Calculated properties

## bare (0001) β-Si3N4, N atom (in C10H29N5Ta; bonded to 2 C and Ta, and to Si of the surface; N-C 1.48 to 1.49 Å, N-Ta 2.58 Å, N-surface Si 1.80 Å) of reacted Ta(NMe2)5 (split into C8H23N4Ta (on N and Si), H (on N) and C2H6N (on Si)), coverage 0.67 × 10¹⁴ cm⁻²
HSE06 ΔSCF on r²SCAN+rVV10 geometries results
remark: its lab check passed, but had no case like this; the surface is metastable, as it has a lower form; other products may be lower
binding energy E_b of the nitrogen 1s level with respect to the vacuum level of the surface without adsorbates (calibrated to one measured line): 404.95 eV
N 1s chemical shift referenced to the substrate's own N 1s line: 2.29 eV

## 4H-silicon carbide, P_C–B_C pair, 4H polytype, charge +1, spin 1/2, on the quasi-cubic site of C and the quasi-cubic site of C, about C1 symmetry, nucleus: Si with 3 C at 1.87 to 1.88 Å and 1 B at 2.01 Å, 2.01 Å from the atom with the most spin
r²SCAN on HSE06 geometries results
Voronoi atomic spin population ρ: 0.095 electrons